DFT (LDA) run on DyCr4Al8 in I4/mmm finished: E_form = -0.2 eV atom⁻¹
r2SCAN+rVV10 run on epsilon-AuSn2 finished: K0 = 74 GPa
r2SCAN+rVV10 run on V4Ga2N(100) slab in I41/amd finished: specific surface energy = 2.0 J m-2
r2SCAN+rVV10 run on Sc4AuGa3(104) slab in P4/mmm finished: specific surface energy = 1.4 J m-2
DFT (r2SCAN) run on SrMoN2 in P63/mmc finished: K0 = 213 GPa
DFT (r2SCAN) run on Pd5S8 in F-43m finished: E_form = -0.3 eV atom⁻¹
DFT (r2SCAN) run on AgUF6 in P42/mcm finished: shear modulus of elasticity = 5 GPa, elastic modulus = 15 GPa
DFT (r2SCAN) run on Ag16BiMg7O32 in I-4, nonmagnetic calculation finished: E_form = -0.8 eV atom⁻¹